ZrSe2Cl2 (C2/m), sheet, 1 layer thick
functional: rev-vdW-DF2
formation energy from the elements: -1.4 eV per atom

MgB7 (magnesium heptaboride) (Imma)
functional: DFT-LDA
remark: doubtful: it includes the strain energy of another functional's geometry
formation energy from the elements: -0.1 eV per atom

As2Sb2TeSe2 (Pm)
functional: HSE
remark: doubtful: it includes the strain energy of another functional's geometry
formation energy from the elements: 0.0 eV per atom

ordered Cs0.75Rb0.25BaAs0.5Sb0.5 (I4mm)
functional: GGA-PBEsol
formation energy from the elements: -0.7 eV per atom

Ag2AuPt (Pmm2)
functional: mBEEF
remark: doubtful: it includes the strain energy of another functional's geometry
formation energy from the elements: 0.0 eV per atom

AlGa3P4S12Se4 (P1)
functional: PET-MAD-S 1.6+D3(BJ) (machine-learned potential)
formation energy from the elements: -0.6 eV per atom

Al6CoGe2 (P-62m)
functional: r²SCAN
formation energy from the elements: -0.1 eV per atom

AgAuSb (F-43m)
functional: PET-MAD-S 1.6 (machine-learned potential)
formation energy from the elements: 0.0 eV per atom

ScVO4 (scandium vanadate) (Cmcm)
functional: GGA-PBEsol
formation energy from the elements: -3.0 eV per atom

ordered AgAl0.25Ga0.75Te2 (P1)
functional: PET-OMat-S (machine-learned potential)
formation energy from the elements: -0.3 eV per atom

Pt3IrNb4Ca2 (Amm2)
functional: HSE
remark: doubtful: it relaxed to a cell whose proportions differ from the given one's by over 8%
formation energy from the elements: -0.5 eV per atom

Sn4In4Au3Ag (P-43m)
functional: GGA-PBEsol
formation energy from the elements: -0.2 eV per atom

NiPd4Fe4 (I4/mmm)
functional: PET-OMat-S (machine-learned potential)
formation energy from the elements: 0.0 eV per atom

Bi5Sn2Sr4 (P2/m)
functional: r2SCAN+SOC
formation energy from the elements: -0.7 eV per atom

ordered Mg0.2Hg0.6Zn0.2Te (R3m)
functional: MACE-MPA-0+D3(BJ) (machine-learned potential)
formation energy from the elements: -0.3 eV per atom

BiSrO3 (R-3)
functional: HSE
formation energy from the elements: -1.8 eV per atom

ordered LiYI2.5Br1.5 (Cm)
functional: r2SCAN+D3(BJ)
formation energy from the elements: -1.9 eV per atom

BaZnO2 (barium zincate) (Pna21)
functional: r2SCAN+D3(BJ)
formation energy from the elements: -2.2 eV per atom

Sn3Y6N2 (I4/mmm)
functional: MS-B86bl
remark: doubtful: it includes the strain energy of another functional's geometry
formation energy from the elements: -1.1 eV per atom

ZrNiAl-type SnPdLa
functional: GGA-PBEsol
formation energy from the elements: -1.0 eV per atom

ordered Sr0.5Ca0.5PtSi0.5Ge2.5 (Amm2)
functional: MACE-MPA-0 (machine-learned potential)
formation energy from the elements: -0.6 eV per atom

ZnAg3Sc2Mg2 (P-4m2)
functional: GGA-PBEsol
formation energy from the elements: -0.3 eV per atom

ordered In0.875Ga0.125Se0.625S0.375 (Pm), sheet, 1 layer thick
functional: SevenNet-0+D3(BJ) (machine-learned potential)
formation energy from the elements: -0.5 eV per atom

Mg2SeIBr (C2/m)
functional: r2SCAN+D3(BJ)
formation energy from the elements: -1.6 eV per atom